Calculated properties

intermetallic ScAl (Pm-3m), Pt impurity, rich limits from the elemental reference phases or the onset of spontaneous vacancy formation, neglecting secondary compound phases / RPBE on r2SCAN geometries (remark: the same calculation in r2SCAN missed its lab check; this route is in doubt) / equilibrium activation energy of diffusion by Al vacancies, from its most stable site (Sc-rich) 2.55 eV / equilibrium activation energy of diffusion by Al vacancies, from its most stable site (Al-rich) 3.76 eV
layered hexagonal (held flat) AlN with Ca on 16.7% of the cation sites and Zr on 16.7% of the cation sites, clamped to the wurtzite phase's (0001) plane at -1% biaxial strain, one quasi-random Al32Ca8Zr8N48 cell / r2SCAN (remark: not checked against measurements) / energy relative to the wurtzite film 371.6 meV per formula unit